First-principles data

Formula & Space group & Case & Functional & Remark & Result \\
\hline
non-crystalline In–Ga–Zn oxide with [In]:[Ga]:[Zn] = 2:3:1 & - & In atom (bonded to 6 O at 2.03 to 2.62 Å), quenched sample no. 2, free of defects & LAK on r2SCAN geometries & such values missed their lab check, which had only other elements; a learned potential made the glass & ¹¹⁵In nuclear quadrupole coupling constant (C_Q) -260 MHz \\
threefold-coordinated N with a dangling bond (bonded to three Ga) near Si$_{3}$N$_{4}$/GaN interfaces on polar GaN faces & - & 0.8 Å into the GaN from interface 2, the N face, (000-1), of GaN against Si3N4, total charge 0, reaction: N-H + H′2 → N-H′ + HH′ & RPBE & one path at one site in one model; more than one step, with one saddle converged; not checked against measurements & energy barrier from the initial state to the transition state 1.47 eV; reverse reaction barrier 1.47 eV \\
CO2 adsorbed on β-Si3N4(0001) with 6.0 NH2 and 6.0 NH per nm² & - & coverage 0.67 per nm², intact & r2SCAN+rVV10 & not checked against measurements & binding energy to the surface (negative if bound) -0.29 eV \\
CH$_{3}$NH/IrSi(011), Si-terminated, axes b < a < c & - & - & RPBE//rev-vdW-DF2 & the same calculation in rev-vdW-DF2 missed its lab check & formation energy taking CH$_{4}$(g), NH$_{3}$(g) and H$_{2}$(g) as reference states 0.54 eV \\
single interstitial In atom in a-Si$_{2}$N$_{2}$O & - & averaged over the lowest-energy site in each cell & r2SCAN+rVV10 on r2SCAN geometries & not checked against measurements; a learned potential made the glass; the guest binds to a flaw of the glass in some cells; inside a band & ε(2+/3+) − E$_{v}$ -0.44 eV; ε(1+/2+) − E$_{v}$ -0.02 eV \\
an O vacancy near the interface of Al2O3 on Al0.25Ga0.75N(0001) & - & 3.6 Å into the amorphous Al2O3 from interface 1, the Ga face, (0001), of Al0.25Ga0.75N against Al2O3, at a site bonded to 3 Al & TASK & one site in one model; shallow levels aren't counted; includes a wider rearrangement of the stack; a lower structure may be missing & energetically favoured charge state with E$_{F}$ at the top of the Al$_{0.25}$Ga$_{0.75}$N valence band 2 e; thermodynamically stable charge state at E$_{F}$ = E$_{CBM}$ in Al$_{0.25}$Ga$_{0.75}$N 0.00 e \\
gaseous Hf(MeCp)Me & - & name: methyl(methylcyclopentadienyl)hafnium & binary-encounter-Bethe (BEB) theory on Hartree-Fock orbitals with an ωB97M-V threshold & not checked against measurements; Hartree-Fock's electronic state may differ from DFT's; spin-contaminated & ionization rate constant K$_{iz}$ for Maxwellian electrons at T$_{e}$ = 2 eV 2.4e-15 m³/s; ionization rate constant K$_{iz}$ for Maxwellian electrons at T$_{e}$ = 3 eV 1.1e-14 m³/s; ionization rate constant K$_{iz}$ for Maxwellian electrons at T$_{e}$ = 5 eV 4.8e-14 m³/s; ionization rate constant K$_{iz}$ for Maxwellian electrons at T$_{e}$ = 10 eV 1.9e-13 m³/s \\
bare TiN(100) & - & ordered monolayer of the alkyne C10H18 (R-C≡CH → RCC* + ½ H2, R = octyl), 3.74 molecules per nm², 1 per cell & r2SCAN+rVV10 on rev-vdW-DF2 geometries & not checked against measurements & reaction energy per molecule relative to the uncoated surface and gas-phase molecules (negative = favorable) -1.10 eV; work function of the unfunctionalized surface 2.79 eV \\
Mo$_{2}$C & Pbcn, No. 60 & aluminum diffusing interstitially, setting with a shortest and b longest & PBEsol on r2SCAN geometries & not checked against measurements & E$_{m}$ along [001] 1.02 eV; migration barrier in all three dimensions 1.83 eV; solution energy at the highest saddle point, relative to bulk Al 5.56 eV \\
bare Cu(111) surface & - & C atom (in C6H16NSi; bonded to 3 H and C; one of 4 alike) of reacted SiH3(NiPr2) (split into C6H16NSi (on Cu) and H (on Cu)), adsorption density 1.14 nm⁻² & RPBE ΔSCF on r2SCAN+rVV10 geometries & its lab check passed, but had no case like this; other products may be lower; the hole is probably overscreened in this small cell; a charge-transfer final state, so the main line may lie higher & C 1s BE (vs. E$_{F}$, one-point calibration to experiment) 285.35 eV \\
HfZrO4 & P21 & F on O's site, an ordered alloy, on the 2a site with 2 Zr + 1 Hf + 1 O neighbours at a mean 2.21 Å, with the pure elements as reservoirs & r2SCAN with HSE06 band edges & not checked against measurements & defect formation energy E^f for a mid-gap Fermi level -0.90 eV; defect charge state q (E$_{F}$ at midgap) 1 e \\
Ti$_{2}$N & P4$_{2}$/mnm, No. 136 & one H atom captured by the Ti monovacancy & PBEsol on rescaled r2SCAN geometries & not checked against measurements & common logarithm of the vacancy content per matrix atom that puts half of the H in H–vacancy complexes at 100 °C -5.2; common logarithm of the vacancy content per matrix atom that puts half of the H in H–vacancy complexes at 400 °C -3.1; common logarithm of the vacancy content per matrix atom that puts half of the H in H–vacancy complexes at 800 °C -2.2 \\